{"compound": "Ag2WZrS4", "space_group": "P3m1", "system": "under 1.5 GPa", "method": "vdW-DF", "average volume per atom [Å³ per atom]": 19.9}
{"compound": "Pb5HgS6", "space_group": "P-6m2", "method": "LDA", "formation energy from the elements [eV atom⁻¹]": -0.40}
{"compound": "ZnMgSe2", "space_group": "Cm", "method": "r2SCAN", "minimum first-shell distance around Zn [angstrom]": 2.447, "longest Zn–neighbour distance in the first coordination sphere [angstrom]": 2.474}
{"compound": "SnSiGe2", "space_group": "Pmm2", "method": "rSCAN", "remark": "doubtful: it includes the strain energy of another functional's geometry", "formation energy from the elements [eV atom⁻¹]": 0.09}